Calculated properties

Cs2YGaI6 (No. 225) / r2SCAN+rVV10 / computed Eg^dir (with SOC) 2.70 eV
Hg2Ta2F11 (No. 15) / r2SCAN with spin–orbit coupling / valence-band spin splitting 0.00 meV / spin-splitting coefficient αVB 0.00 eV Å / spin-orbit-induced spin splitting in the conduction band 0.00 meV / conduction-band spin-splitting coefficient α 0.00 eV Å